DFT results

Task: estimate the r2SCAN (Freysoldt) result for HfO2 monovacancy (3-fold coordinated site, Δμ(O) = −3 eV).
Answer: optical depth of the first electron 2.95 eV, correlation energy U 0.561 eV and binding energy 0.000 eV

Q: What does HSE06 hybrid DFT give for three-coordinated O vacancy next to the Ge dopant in ZrO2 (Δμ(O) = −3.9 eV)?
A: The optical depth of the first electron is 3.64 eV, the correlation energy U is -0.556 eV and the binding energy is 0.580 eV.